Crystal, System, Theory, Remark, "Eb (Marcus), electron capture, q = +1 [eV]"
elemental silicon (Si), "Se_Si center, spin magnetic moments of 1 and 0 μB in charge states +1 and 0, respectively", hybrid DFT (HSE06), "such barriers missed their lab check, and real ones can be far lower", 0.62